Computed values

With r²SCAN+rVV10, we obtain for the reaction Co(iPr-amd)2 → Co(iPr-amd)* + iPr-amd* (Co(iPr-amd)2 = bis(N,N'-diisopropylacetamidinato)cobalt) on bare ruthenium(0001) (1.57 nm² of surface per supercell) (remark: crowded by its periodic images) a Bader charge of the reacting Ru atom at the transition state of -0.09 e and a Bader charge of the reacting Co atom at the transition state of 0.64 e.